Task: estimate the LAK result for an ultrathin sheet of Sb2SeS2 (biaxial in-plane strain ε = +3%).
Answer: electron affinity (EA) 4.33 eV

Task: estimate the GGA-PBEsol result for an ultrathin sheet of ordered GaTe0.25Se0.25S0.5 (-0.75% uniaxial strain along the shortest lattice vector) (remark: doubtful).
Answer: electron affinity (EA) 4.00 eV

Q: What does r²SCAN give for an ultrathin sheet of ordered BiOCl0.5Br0.5 (biaxial in-plane strain ε = -1%)?
A: The electron affinity (EA) is 4.53 eV.

Task: estimate the DFT-LDA result for a sheet of Ge2SeTe (-0.75% biaxial strain in its plane) (remark: doubtful).
Answer: electron affinity (EA) 3.75 eV

Q: What does r²SCAN give for an ultrathin sheet of GaB3N2P2 (remark: doubtful)?
A: The electron affinity (EA) is 3.43 eV.

Q: What does WC give for an ultrathin sheet of CdSnSeTe (biaxial in-plane strain ε = +1%) (remark: doubtful)?
A: The electron affinity (EA) is 4.61 eV.

Task: estimate the HSE result for an ultrathin sheet of WCrO6 (remark: doubtful).
Answer: electron affinity (EA) 8.11 eV

Task: estimate the PBE0@PBE result for a sheet of Tl3Ga3Se4Te2 (remark: doubtful).
Answer: electron affinity (EA) 4.12 eV

Task: estimate the rev-vdW-DF2 result for an ultrathin sheet of C3NH5Br.
Answer: electron affinity (EA) 2.83 eV

Q: What does r²SCAN give for an ultrathin sheet of ordered Hf0.75Ti0.25S2?
A: The electron affinity (EA) is 5.63 eV.

Q: What does DFT-LDA give for an ultrathin sheet of zinc diiodide?
A: The electron affinity (EA) is 4.23 eV.

Task: estimate the HISS result for an ultrathin sheet of yttrium(III) iodide.
Answer: electron affinity (EA) 3.46 eV

Task: estimate the HSE result for an ultrathin sheet of As5P (biaxial in-plane strain ε = +0.75%) (remark: doubtful).
Answer: electron affinity (EA) 3.52 eV

Task: estimate the DFT-LDA result for an ultrathin sheet of GeBiSbTe4 (remark: doubtful).
Answer: electron affinity (EA) 5.13 eV

Q: What does LDA+U+SOC give for an ultrathin sheet of plutonium tribromide?
A: The electron affinity (EA) is 4.53 eV.

Task: estimate the optB88-vdW result for an ultrathin sheet of platinum(IV) oxide (cell parameters taken from SnO2).
Answer: electron affinity (EA) 6.07 eV

Q: What does GGA-PBEsol give for an ultrathin sheet of ScGeBiTe4 (biaxial in-plane strain ε = +0.5%) (remark: doubtful)?
A: The electron affinity (EA) is 4.84 eV.

Q: What does rev-vdW-DF2 give for an ultrathin sheet of aluminum monoselenide (biaxial in-plane strain ε = -1%)?
A: The electron affinity (EA) is 4.03 eV.

Task: estimate the r²SCAN result for a sheet of CrOCl (-0.5% uniaxial strain in its plane, at right angles to a shortest lattice vector).
Answer: electron affinity (EA) 4.95 eV

Task: estimate the r²SCAN result for an ultrathin sheet of zirconium nitride iodide.
Answer: electron affinity (EA) 3.95 eV

Q: What does r²SCAN give for an ultrathin sheet of ScAlCl6?
A: The electron affinity (EA) is 4.05 eV.

Task: estimate the HSE06@PBE result for an ultrathin sheet of BiSbS3.
Answer: electron affinity (EA) 4.91 eV

Q: What does DFT-LDA give for an ultrathin sheet of CdSn5O6 (remark: doubtful)?
A: The electron affinity (EA) is 3.06 eV.

Q: What does DFT-LDA give for an ultrathin sheet of SnGeS3 (biaxial in-plane strain ε = +2%)?
A: The electron affinity (EA) is 3.90 eV.

Task: estimate the MS0 result for a sheet of Sn2ZrS6.
Answer: electron affinity (EA) 5.54 eV

Q: What does r²SCAN give for an ultrathin sheet of In2Si2P3Br3 (cell parameters taken from Al2Si2P3Br3) (remark: doubtful)?
A: The electron affinity (EA) is 4.05 eV.

Q: What does rev-vdW-DF2 give for an ultrathin sheet of WMo2S6 (biaxial in-plane strain ε = +1.5%)?
A: The electron affinity (EA) is 4.59 eV.

Task: estimate the HSE06@PBE result for an ultrathin sheet of cadmium(II) fluoride.
Answer: electron affinity (EA) 4.47 eV

Q: What does r²SCAN+rVV10 give for an ultrathin sheet of GeSbGaTe4 (remark: doubtful)?
A: The electron affinity (EA) is 4.65 eV.

Q: What does GGA-PBEsol give for an ultrathin sheet of ordered SnS0.5Se0.5 (biaxial in-plane strain ε = +1.5%)?
A: The electron affinity (EA) is 3.46 eV.

Task: estimate the r²SCAN result for an ultrathin sheet of ScSbSe3 (biaxial in-plane strain ε = +0.8%) (remark: doubtful).
Answer: electron affinity (EA) 5.22 eV

Q: What does HSE06@PBE give for a sheet of AsSbSeTe2 (remark: doubtful)?
A: The electron affinity (EA) is 4.60 eV.